Computed values

crystal & space group & system & method & remark & formation energy E$_{f}$ [eV] \\
\hline
ZrRhPdAu & Pmmm & neutral Au-on-Pd antisite, 32-atom cell, from the pure elements & GGA-PBEsol & - & 1.2 \\
orthorhombic In3 Ti5 & Cmmm & neutral In interstitial, indium-rich, 32 atoms/cell & r²SCAN & - & 3.5 \\
trigonal Mn1 Ni1 Se2 & P$\bar{3}$m1 & neutral Ar interstitial, 36-atom supercell, referenced to the pure elements & GGA-PBEsol & - & 5.2 \\
tetragonal K1 Li2 Rb1 Se2 & P4mm & neutral antisite K on the Rb sublattice, 48-atom supercell, referenced to the pure elements & GGA-PBEsol & - & -0.1 \\
Rb4KF5 & Immm & neutral K interstitial, 30-atom cell, from the pure elements & LDA & doubtful: it includes the strain energy of another functional's geometry & 1.9 \\
Si4C3Ge & Pmn21 & neutral Ge vacancy, 32-atom cell, from the pure elements & HSE06 & doubtful: it includes the strain energy of another functional's geometry & 0.5 \\
trigonal Mg2 Pt3 Zr1 & P$\bar{3}$m1 & neutral Pt vacancy defect (next to 5 Mg and 3 Zr), 36-atom supercell, referenced to the pure elements & GGA-PBEsol & - & 1.7 \\
monoclinic Ge1 Mg3 N8 Si4 & C2 & neutral N vacancy defect (site 3 of 4), 32-atom supercell, referenced to the pure elements & GGA-PBEsol & - & 4.0 \\
hexagonal Ga3 Pd2 Rh1 Sc3 & P$\bar{6}$2m & neutral antisite Rh on the Sc sublattice, 27-atom supercell, referenced to the pure elements & GGA-PBEsol & - & 1.4 \\
monoclinic Al8 Ca1 Ni4 & C2/m & neutral Al vacancy defect (10-fold site), 26-atom supercell, referenced to the pure elements & HSE06 & doubtful: it includes the strain energy of another functional's geometry & 2.2 \\
triclinic Ge5 Si6 Sn5 & P1 & neutral antisite Sn on the Ge sublattice (site 1 of 5), 32-atom supercell, referenced to the pure elements & SevenNet-l3i5+D3(BJ) (machine-learned potential) & - & 0.2 \\
monoclinic Sb5 Ti11 & C2 & neutral antisite Ti on the Sb sublattice (site 2 of 2), antimony-rich, 32 atoms/cell & r²SCAN & - & 2.7 \\